Compound & Symmetry & Case & Functional & Remark & Result & measured \\
\hline
Sr₅W₃O₁₄ & Cc, no. 9 & - & HSE & - & cell volume per atom 14.4 Å³/atom & - \\
Li₂ScIn₂ & I4/mmm, no. 139 & - & r²SCAN & the magnetic order is undecided & magnetization M 0.00 μB/atom & - \\
Cs3TeF & Pm-3m & - & r2SCAN+rVV10 & - & formation energy per atom -1.97 eV/atom & - \\
2H-tungsten diselenide & - & - & r2SCAN+D4 & - & ΔE_vac across an isolated layer 0.00 eV & - \\
PrIn₂Sn & P4/mmm, no. 123 & - & r²SCAN & - & modulus of rigidity 25 GPa; E-modulus 65 GPa & - \\
cobalt monoboride (CoB) & Pnma, no. 62 & Ni interstitial defect & r²SCAN & with one B atom pushed out of its site & relaxation volume of one Ni interstitial 16.1 Å³ & - \\
Mg(BF₄)F & C2/c, no. 15 & - & r²SCAN & - & formation energy per atom -3.39 eV/atom & - \\
cubic BaFeO₃ & Pm3̄m, no. 221 & (211) face & r²SCAN & on (211), N next to Ba and Fe, H to O & r2SCAN dissociative adsorption energy of NH₃ (adjacent fragments) -0.70 eV & - \\
La₃Co₄Si₄ & Immm, no. 71 & (103) face & r²SCAN & - & work function φ 3.04 eV & - \\
La₂GeS & I4₁/amd, no. 141 & - & r²SCAN & - & volumetric mass density 5.59 g cm⁻³; decomposition energy (negative if stable) -11 meV atom⁻¹; atomization energy per atom 5.42 eV/atom; electronic density of states at the Fermi level N(EF) 0.19 per eV per atom & - \\
PbBi4S7 & Cm & neutral S vacancy, S-rich & r2SCAN+rVV10 & - & formation energy 1.77 eV & - \\
LaHBrF & R-3m & - & r2SCAN+U ΔSCF, scaled to measurement & - & predicted lowest Ce³⁺ 4f → 5d excitation energy 4.18 eV & - \\
NiRh₁₄ & P4₂/mnm, no. 136 & - & r²SCAN & - & formation energy per atom 0.21 eV/atom & - \\
m-hafnia & - & - & DFT-LDA & - & formation energy per atom -3.87 eV/atom & formation enthalpy = -1144.7 kJ/mol (monoclinic, 298 K) \\
MgGeO3 & Pbca & - & DD-RSH-CAM with spin-orbit coupling & - & offset of the lowest direct gap above the band gap calculated with DD-RSH-CAM 0.00 eV & - \\
Lu₂Cu₂Ag & P4/mbm, no. 127 & - & r²SCAN & - & cell volume per atom 19.0 Å³/atom & - \\